HSE06, on r²SCAN+rVV10's cells run on AlBa3Sb3 (space group Cmce, No. 64) finished: volume deformation potential a_V of the HSE06 gap = 1.36 eV, pressure derivative of the HSE06 energy gap = -39.3 meV per GPa
r²SCAN+U run on MgMn2TiO6 (space group R3) finished: D_calc = 4.48 g/cm^3
r²SCAN run on Sn4Mn4La3 (space group Immm, No. 71) finished: ΔE_f = -0.56 eV/atom
r²SCAN+U+rVV10 run on MnICl (space group Pmn2_1, No. 31) finished: net magnetization = 0.00 μB/atom
r²SCAN+U fit to orders, mean field run on CrGaCdF5 (space group Pmmm, No. 47), transition: Néel finished: molecular-field Néel point (fit to ordered spin states) = 111 K
r²SCAN+rVV10 run on Rb2SiI6 (space group P6_3mc, No. 186) finished: D_calc = 4.51 g/cm^3, ΔE vs. competing phases = 99 meV/atom, crystal binding energy relative to isolated atoms = 2.57 eV/atom
HSE run on LaBaKI6 (space group P-31c, No. 163) finished: calculated E_g (direct) = 4.48 eV
r²SCAN run on Co3OF5 (space group P2_1/m, No. 11) finished: ΔE_f = -2.01 eV/atom
r²SCAN run on GaPd2SrGe (space group I4mm, No. 107) finished: ΔE_f = -0.74 eV/atom
r²SCAN+rVV10 run on CsLiWO4 (space group F-43m) finished: D_calc = 4.36 g/cm^3, crystal binding energy relative to isolated atoms = 5.59 eV/atom
r²SCAN+U run on Cr2O3 (space group Immm, No. 71) finished: D_calc = 4.93 g/cm^3, ΔE vs. competing phases = 64 meV/atom; vs expt.: Cr2O3 (eskolaite, R-3c): density 5.21 g/cm³ (298 K)
r²SCAN run on TlScLi2 (space group F-43m, No. 216) finished: ΔE_f = -0.26 eV/atom